Ga$_3$AlInBi$_3$Sb$_2$ [P1, #1] by r2SCAN -> density 6.347 g/cc, mean distance to the closest neighbouring atom 2.712 Å, unit-cell parameter a 6.352 Å, unit-cell edge length b 7.758 Å, cell parameter along the c axis 7.779 Å, mean interatomic distance between aluminum and its 4 nearest neighbouring atoms 2.738 Å
Pb$_3$ZnSTe$_3$ [R3m, #160] by HSE06 (remark: doubtful: the cell may not be fully relaxed) -> density 7.731 g/cc, mean distance to the closest neighbouring atom 3.021 Å, unit-cell parameter a 4.364 Å, cell parameter along the c axis 43.05 Å, mean bond length between the Zn site and its 6 nearest neighbours 2.941 Å
NbRhGe [F$\bar{4}$3m, #216], +1% uniaxial deformation along [110] by r2SCAN -> density 8.471 g/cc, mean distance to the closest neighbouring atom 2.569 Å, shortest bond length from Ge to its first coordination sphere 2.571 Å, maximum distance from Ge to its first-shell neighbors 2.581 Å, average lateral strain -0.305 %
CoCuCrS$_4$ [P222, #16] by r2SCAN+rVV10 (remark: doubtful) -> density 3.619 g/cc, mean distance to the closest neighbouring atom 2.166 Å, unit-cell parameter a 5.121 Å, unit-cell edge length b 5.205 Å, cell parameter along the c axis 5.211 Å, mean interatomic distance between copper and its 4 nearest neighbouring atoms 2.269 Å
YSc$_2$Rh$_3$ [P4/mmm, #123] by r2SCAN -> density 7.645 g/cc, mean distance to the closest neighbouring atom 2.810 Å, unit-cell parameter a 3.270 Å, cell parameter along the c axis 9.903 Å, mean bond length between the Sc site and its 8 nearest neighbours 2.793 Å
AuGaI$_4$ [I$\bar{4}$, #82] by r2SCAN -> density 5.395 g/cc, mean distance to the closest neighbouring atom 2.614 Å, unit-cell parameter a 6.377 Å, cell parameter along the c axis 11.72 Å
iridium monoboride [Immm, #71] by r2SCAN -> density 15.22 g/cc, mean distance to the closest neighbouring atom 1.955 Å, unit-cell parameter a 3.253 Å, unit-cell edge length b 4.969 Å, cell parameter along the c axis 5.481 Å, mean bond length between the Ir site and its 6 nearest neighbours 2.232 Å
Mo$_3$Al$_5$ [Cmmm, #65] by r2SCAN -> density 5.853 g/cc, mean distance to the closest neighbouring atom 2.636 Å, unit-cell parameter a 8.094 Å, unit-cell edge length b 8.353 Å, cell parameter along the c axis 3.548 Å, mean bond length between the Mo site and its 12 nearest neighbours 2.791 Å
ZnSi [R$\bar{3}$m, #166] by r2SCAN -> density 5.333 g/cc, mean distance to the closest neighbouring atom 2.635 Å, unit-cell parameter a 2.635 Å, cell parameter along the c axis 29.04 Å, mean bond length between the Si site and its 12 nearest neighbours 2.734 Å
ordered BiSeBr$_{0.75}$Cl$_{0.25}$ [Cm, #8] by r2SCAN+D3(BJ) -> density 6.311 g/cc, mean distance to the closest neighbouring atom 2.900 Å, unit-cell parameter a 26.48 Å, unit-cell edge length b 4.126 Å, cell parameter along the c axis 7.137 Å, conventional-cell β 105.6 degrees
RuRh$_4$Co$_5$ [P4/mmm, #123] by r2SCAN -> density 10.32 g/cc, mean distance to the closest neighbouring atom 2.557 Å, unit-cell parameter a 2.962 Å, cell parameter along the c axis 14.81 Å, average Co-site bond length (first coordination sphere) 2.656 Å
Sr$_2$ScTaO$_6$ [R$\bar{3}$, #148] by r2SCAN -> density 6.295 g/cc, mean distance to the closest neighbouring atom 2.110 Å, unit-cell parameter a 5.718 Å, cell parameter along the c axis 13.89 Å, mean bond length between the Ta site and its 6 nearest neighbours 1.986 Å